Computed values

According to r²SCAN, InNb<sub>5</sub> (P4/mmm, no. 123) has a niobium 4d occupation number per atom of 4.2, an occupied Nb 4d band center relative to the Fermi level of -1.75 eV, an indium 5s occupation number per atom of 1.0, an occupied In 5s band center relative to the Fermi level of -6.30 eV, an indium 5p occupation number per atom of 2.2 and an occupied In 5p band center relative to the Fermi level of -2.70 eV.
At the r²SCAN level, ordered Ga<sub>0.25</sub>Al<sub>0.75</sub>N (Pmn2<sub>1</sub>, no. 31) shows a gallium 4s occupation number per atom of 0.7, a barycentre of the filled part of the Ga 4s band referenced to the valence band edge E<sub>v</sub> of -6.82 eV, a gallium 4p occupation number per atom of 1.0, a barycentre of the filled part of the Ga 4p band referenced to the valence band edge E<sub>v</sub> of -2.87 eV, an aluminum 3p occupation number per atom of 0.8 and a barycentre of the filled part of the Al 3p band referenced to the valence band edge E<sub>v</sub> of -3.00 eV.
According to r²SCAN, Au<sub>2</sub>AgTi (P4/mmm, no. 123) has a titanium 3d occupation number per atom of 2.9, an occupied Ti 3d band center relative to the Fermi level of -2.01 eV, a silver 4d occupation number per atom of 9.9, an occupied Ag 4d band center relative to the Fermi level of -4.56 eV, a gold 5d occupation number per atom of 9.7 and an occupied Au 5d band center relative to the Fermi level of -4.94 eV.
According to r2SCAN+rVV10, C<sub>4</sub>H<sub>8</sub>ClN<sub>3</sub>O (P2<sub>1</sub>/c, no. 14) has a nitrogen 2p occupation number per atom of 3.6, a barycentre of the filled part of the N 2p band referenced to the valence band edge E<sub>v</sub> of -5.36 eV, a chlorine 3p occupation number per atom of 5.7 and a barycentre of the filled part of the Cl 3p band referenced to the valence band edge E<sub>v</sub> of -0.69 eV.